Simulation summary

DFT (r2SCAN) gives SrCaTe4 in P4/nbm a ΔEf of -1.3 eV atom⁻¹.

DFT (r2SCAN) gives Mg3Hg2STe4 in R3m, No. 160 a ΔEf of -0.8 eV atom⁻¹.

DFT (PBEsol) predicts that MgY2Ni4Si3 in P-4m2, No. 115 has a ΔEf of -0.7 eV atom⁻¹.

WC predicts that PdHgF6 in R-3, No. 148 has a ΔEf of -1.6 eV atom⁻¹.

DFT (PBEsol) gives ScCr2Ge2 in I4/mmm, No. 139 a ΔEf of -0.3 eV atom⁻¹.

rev-vdW-DF2 gives HSbSe2 in C2/m, No. 12 a ΔEf of -0.1 eV atom⁻¹.

DFT (r2SCAN) predicts that HfTi2PdNi3P4 in Pm has a ΔEf of -1.0 eV atom⁻¹.

DFT (PBEsol) gives BaMgAu in P-62m a ΔEf of -0.5 eV atom⁻¹.